Simulation summary

1. amorphous InGaZnO4 generated with a cooling rate of 270 K/ps, Zn atom (bonded to 5 O at 1.95 to 2.31 Å), defect-free, quenched sample 7: LAK on r²SCAN geometries (remark: such values missed their lab check; a learned potential made the glass) ⁶⁷Zn NMR quadrupolar coupling parameter C_Q -13.8 MHz